Simulation summary

* Nb<sub>6</sub>MoPd (space group Cmmm): rev-vdW-DF2 (remark: doubtful: it includes the strain energy of another functional's geometry) energy relative to the I4/mmm ordering -28.09 meV atom⁻¹
* Fe<sub>5</sub>CoRh<sub>2</sub> (space group P4/mmm): DFT (PBEsol) energy relative to the I4/mmm ordering -6.200 meV atom⁻¹, Poisson's ratio from the Hill-averaged bulk and shear moduli 0.305, longitudinal acoustic velocity (polycrystalline average) 6.106 km s⁻¹, transverse acoustic velocity v<sub>T</sub> in polycrystalline form 3.236 km s⁻¹, Debye temperature from elastic constants 468.6 K
* CoNiAu<sub>2</sub>Sn<sub>8</sub> (space group Pmmm): MACE-MPA-0 (machine-learned potential) energy relative to the I4/mmm ordering -0.099 meV atom⁻¹
* Sc<sub>4</sub>CSeS<sub>2</sub> (space group Cccm): vdW-DF-C09 (remark: doubtful: it includes the strain energy of another functional's geometry) energy relative to the I4/mmm ordering 15.02 meV atom⁻¹
* Fe<sub>5</sub>Co<sub>2</sub>Ni (space group P4<sub>2</sub>/mmc): r2SCAN meta-GGA (remark: doubtful: it includes the strain energy of another functional's geometry) energy relative to the I4/mmm ordering -3.445 meV atom⁻¹
* MoRu<sub>4</sub>Al<sub>3</sub> (space group Cmmm), ordered, space group Cmmm, 33% unlike pairs: SCAN+rVV10 (remark: doubtful: it includes the strain energy of another functional's geometry) energy relative to the I4/mmm ordering 16.19 meV atom⁻¹
* Ta6VFe (space group Pmmm): PET-OMat-S (machine-learned potential) energy relative to the I4/mmm ordering -3.785 meV atom⁻¹
* Sc<sub>4</sub>BiSe<sub>3</sub> (space group Cmmm): HSEsol (remark: doubtful: it includes the strain energy of another functional's geometry) energy relative to the I4/mmm ordering -28.54 meV atom⁻¹
* Au<sub>2</sub>Cu (space group Fmmm), ordered variant in I4mm: EAM (force field) energy relative to the I4/mmm ordering 0.000 meV atom⁻¹
* Ba<sub>4</sub>SbTe<sub>2</sub>I (space group Cmme): PBEsol+D3(BJ) (remark: doubtful: it includes the strain energy of another functional's geometry) energy relative to the I4/mmm ordering 13.49 meV atom⁻¹
* Sc<sub>2</sub>TiN<sub>3</sub> (space group Cmcm): HSE12s (remark: doubtful: it includes the strain energy of another functional's geometry) energy relative to the I4/mmm ordering 1.508 meV atom⁻¹
* Nb<sub>6</sub>MoRu (space group Cmmm): RPA@r2SCAN energy relative to the I4/mmm ordering -0.567 meV atom⁻¹
* Yb4SiSe3 (space group Cmmm): SG4 (remark: doubtful: it includes the strain energy of another functional's geometry) energy relative to the I4/mmm ordering -7.771 meV atom⁻¹